Q: What does HSE give for ordered In0.4Al0.6P0.6As0.4(100) [Imm2, No. 44] (8.1 Å film)?
A: The theoretical band gap is 1.86 eV.

Q: What does GGA-PBEsol give for Ba8Au2P(010) [C2/m, No. 12] (9.9 Å film)?
A: The surface energy is 0.34 J/m2.

Q: What does GGA-PBEsol give for Ta9Nb2(100) [C2/m, No. 12] (7.7 Å film)?
A: The surface energy is 2.91 J/m2.

Task: estimate the HSE result for Co6CuAu11In12 [P31m, No. 157].
Answer: density of states within about 0.4 eV of the Fermi level 0.242 states/eV per atom and largest spin moment on one atom 2.013 μB

Task: estimate the HSE03 result for the (11-20) surface of ZrAuGa [P63mc] (8.7 Å film) (remark: doubtful: it includes the strain energy of another functional's geometry).
Answer: surface energy 1.87 J/m2

Q: What does HSE give for neutral interstitial barium (Ba_i) in Ba2SrB2O6 [C2/m, No. 12] (33-atom cell, from the pure elements) (remark: doubtful: it includes the strain energy of another functional's geometry)?
A: The formation energy is 5.36 eV.

Task: estimate the GGA-PBEsol result for Hf5TaRu6(001) [Immm, No. 71] (6.8 Å film).
Answer: work function 4.44 eV

Task: estimate the HSE12 result for cadmium incorporated on the calcium sublattice (Cd_Ca) in ordered Ba0.5Sr0.25Ca0.25 [F-43m, No. 216] (1 in 8).
Answer: density of states within about 0.4 eV of the Fermi level 1.101 states/eV per atom

Q: What does SevenNet-l3i5 (machine-learned potential) give for a neutral N vacancy (next to 4 Nb and 2 Ta) in TaNb3N4 [Amm2] (24-atom cell, from the pure elements)?
A: The formation energy is 3.67 eV.

Q: What does r²SCAN+D3(BJ)-ATM give for a neutral sulfur-on-tungsten antisite defect (S_W) (next to 4 S and 2 Se) in ordered WS1.5Se0.5 [Pc, No. 7] (48-atom cell, from the pure elements)?
A: The formation energy is 5.76 eV.

Task: estimate the PET-OMat-S (machine-learned potential) result for Sc2Ru3Al [Cmmm, No. 65].
Answer: formation energy -0.53 eV/atom

Task: estimate the mBEEF result for a neutral Bi-on-Sn antisite (site 1 of 2) in LiSn2BiSe4 [P2/m] (32-atom cell, from the pure elements) (remark: doubtful: it includes the strain energy of another functional's geometry).
Answer: formation energy 0.54 eV

Q: What does DFT-LDA give for a neutral missing calcium atom (v_Ca) in Ca3TlN [Pm-3m, No. 221] (40-atom cell, from the pure elements)?
A: The formation energy is 3.00 eV.

Task: estimate the HSE result for BaSe2S(100) [P-421m, No. 113] (3.5 Å film).
Answer: mean distance to the nearest neighbour 2.483 Å, distance between the film's outermost nuclei 2.339 Å and shortest distance between two atoms 2.233 Å

Q: What does GGA-PBEsol give for niobium incorporated on the tin sublattice (Nb_Sn) in fluorite-type PtSn2 (1 in 16)?
A: The density of states within about 0.4 eV of the Fermi level is 0.397 states/eV per atom.

Task: estimate the optB88-vdW result for CaCu2Sb2O4Se2 [C2/m].
Answer: density of states within about 0.4 eV of the Fermi level 0.370 states/eV per atom

Task: estimate the vdW-DF-C09 result for neutral interstitial lanthanum (La_i) in La3Te2S [P-3m1, No. 164] (24-atom cell, from the pure elements) (remark: doubtful: it includes the strain energy of another functional's geometry).
Answer: formation energy 3.61 eV

Task: estimate the r²SCAN+rVV10 result for nickel incorporated on the copper sublattice (Ni_Cu) in YbPdCu4 [F-43m, No. 216] (1 in 16).
Answer: substitution energy 0.03 eV

Task: estimate the rVV10 result for hafnium incorporated on the tantalum sublattice (Hf_Ta) (site 2 of 2) in 6R-TaSe2 (12.5% Hf) (remark: doubtful: the cells may differ in a second way, such as a distortion that only some of them made, so their differences needn't come from the stated change).
Answer: density of states within about 0.4 eV of the Fermi level 0.536 states/eV per atom

Task: estimate the HISS result for ordered Sn0.5Ge0.5O2 [I41md, No. 109].
Answer: theoretical smallest direct gap 4.341 eV

Q: What does SevenNet-0 (machine-learned potential) give for Cu6Zn [R-3, No. 148]?
A: The bulk modulus is 134 GPa.

Task: estimate the r²SCAN+rVV10 result for BaMgPt2Al [I-4m2, No. 119].
Answer: density of states within about 0.4 eV of the Fermi level 0.429 states/eV per atom

Q: What does HSE give for Ca4Pd2Au(0001) [R-3m, No. 166] (8.1 Å film)?
A: The work function is 2.64 eV.

Task: estimate the rVV10 result for cadmium incorporated on the titanium sublattice (Cd_Ti) in 1T-TiS2 (1 in 9).
Answer: substitution energy 4.75 eV